Within GGA-PBEsol, an ordered alloy with Sn on 1 of 2 Ge sites in Ge (Fd-3m) (neutral GeSn cell of symmetry F-43m, in tension along [111], other stresses relaxed) (remark: not checked against measurements; earlier instabilities weren't tested) is found to have an ideal tensile strength (first maximum of the true stress) of 10.2 GPa, an ε_eng at peak tensile stress of 20 % and a change in ideal tensile strength relative to the pure host of -25.1 %. CaF2 (Fm-3m, #225) (cubic fluorite phase, [111] tensile loading, zero lateral and shear stresses) was studied in r²SCAN (remark: this method missed its lab check; in r2SCAN an instability sets in before the peak), where its ideal tensile strength (first maximum of the true stress) equals 6.77 GPa and its theoretical strength as a fraction of the modulus of elasticity E equals 0.072. Within RPBE, MgO (Fm-3m, #225) (tensile loading in the [110] direction, uniaxial stress state) (remark: the same calculation in r2SCAN missed its lab check; in r2SCAN an instability sets in before the peak) is found to have an ideal tensile strength (first maximum of the true stress) of 26.8 GPa. Rh (Fm-3m, #225) (tensile loading in the [111] direction, uniaxial stress state) was studied in GGA-PBEsol (remark: the same calculation in r2SCAN missed its lab check; in r2SCAN an instability sets in before the peak), where its ideal tensile strength (first maximum of the true stress) equals 43.0 GPa.